Formula  Symmetry  Theory  DOS within ~0.2 eV of EF [states/eV per atom]  Average electron speed at the Fermi level [10⁵ m/s]
Cu2NiSn  P4/mmm, tetragonal  HISS  0.263  11.10